Calculated properties

1. AlGaInSe3 (#8), in the InGaAlTe3 lattice: rev-vdW-DF2 computed minimum direct band gap 0.683 eV